Simulation summary

compound & space group & theory & minimum first-shell coordination distance d$_{min}$ of Zn [angstrom] & longest Zn bond length in the first coordination shell [angstrom] \\
\hline
Zn3PdAg & C2/c & r2SCAN & 2.618 & 3.048 \\
monoclinic ZnTeO$_4$ & P2/c, No. 13 & HSE06 & 1.999 & 2.206 \\
monoclinic Cd$_2$ZnO$_3$ (cadmium zinc oxide) & Cc, No. 9 & r2SCAN & 1.966 & 1.986 \\